{"formula": "ThPtSn", "sg": "P6_3mc, #186", "xc": "r2SCAN meta-GGA", "density [g/cc]": 12.33, "atomization energy per atom [eV atom⁻¹]": 6.04, "DOS at EF [per eV per atom]": 0.099}